Formula; Symmetry; Case; Theory; Remark; Shortest Cu-Cu distance (among the unstrained crystal's neighbours, at the highest stress) [Å]; Longest Cu-Cu distance (among the unstrained crystal's neighbours, at the highest stress) [Å]; Shortest Pd-Pd distance (among the unstrained crystal's neighbours, at the highest stress) [Å]; Longest Pd-Pd distance (among the unstrained crystal's neighbours, at the highest stress) [Å]; Shortest Cu-Pd distance (among the unstrained crystal's neighbours, at the highest stress) [Å]; Longest Cu-Pd distance (among the unstrained crystal's neighbours, at the highest stress) [Å]
CuPd; Pm-3m; in tension along [100], other stresses relaxed; r²SCAN; past the first instability in r2SCAN; 2.88; 3.20; 2.88; 3.20; 2.59; 2.59